ScRhPt2 in P4/mmm; DFT (PBEsol); formation enthalpy: -0.93 eV atom⁻¹
Pb4MgS3Se2 in I4mm, in the Pb4CdS3Se2 lattice; r2SCAN meta-GGA (remark: without LO-TO splitting); ω_max(Γ): 286 cm⁻¹
Cs3NbSeTe3 in R3m; AM05; orientationally averaged effective hole mass (harmonic average): 1.222 m_0
ZrPd2P2 in P-3m1; r2SCAN meta-GGA; electronic density of states near the Fermi level (within about 0.2 eV): 0.621 states/eV per atom; isotropically averaged Drude plasma energy: 5.766 eV; bare in-plane plasma frequency ωp,ab: 5.541 eV; free-carrier plasma energy in the c direction: 6.192 eV; direction-averaged ρλ: 9.081 10⁻¹⁶ Ω m²; basal-plane ρλ: 9.746 10⁻¹⁶ Ω m²
CoSn2 in I4/mcm; vdW-DF3-opt2; electronic density of states near the Fermi level (within about 0.4 eV): 0.589 states/eV per atom
MgPt5P in P4/mmm; r2SCAN meta-GGA; calculated density: 16.09 g cm⁻³; ⟨dNN⟩: 2.527 Å; lattice parameter a: 3.908 Å; c-axis lattice parameter: 6.964 Å; average distance from the Mg site to its 12 nearest neighbors: 2.801 Å
Sc4As3S in Cmmm; r2SCAN meta-GGA; formation enthalpy: -1.78 eV atom⁻¹
LaAuSe2 in Pnnm; PET-OMat-S (machine-learned potential); formation enthalpy: -1.29 eV atom⁻¹
TiIr2Zn in P4/mmm; PET-OMAD-S (machine-learned potential); V/N: 13.9 Å^3/atom
SrPtCu4 in P-6m2; HSE06 hybrid DFT; V/N: 16.8 Å^3/atom
BeCd4SeTe4 in Imm2; r2SCAN meta-GGA; wavenumber of the lowest-lying optical phonon at the Brillouin zone centre (negative if imaginary): 25.52 cm⁻¹
Ga3AlN3P in R3m; PBEsol on HSE06 bands+SOC; directionally averaged electron mobility at 300 K: 1132 cm2/V·s; μe in the basal plane at 300 K: 1078 cm2/V·s; μe along c at 300 K: 1241 cm2/V·s; average electron mobility μe parallel to the strain plane at 300 K: 1078 cm2/V·s; out-of-plane component of the electron mobility μn under in-plane strain (300 K): 1241 cm2/V·s; directionally averaged hole mobility at 300 K: 74.79 cm2/V·s